rev-vdW-DF2 predicts that atomic O adsorbed on TiN(111), with a full layer of O in the places of the next N (1.08 adsorbates per nm²) (remark: an idealized termination; a bond of the surface opens) has a shortest adsorbate–surface O–Ti distance of 1.62 Å.